DFT results

Crystal & Symmetry & Case & Functional & Remark & Result \\
\hline
molybdenum aluminum germanide (Mo$_{6}$AlGe) & Pm-3, cubic & - & r2SCAN & - & electronic DOS in a window of about ±0.2 eV centered on the Fermi energy 0.460 states/eV per atom \\
WZrO4 & Imm2 & on the lattice of WMoO4 & PBEsol & without LO-TO splitting & top zone-centre optical mode 973 cm-1 \\